{"compound": "Ge2 Pt1 Rh1 Sr1", "space_group": "#129", "method": "r²SCAN", "interband part of Im ε(ω) at a photon energy of 3 eV": 8.3, "interband part of Im ε(ω) at a photon energy of 5 eV": 5.2}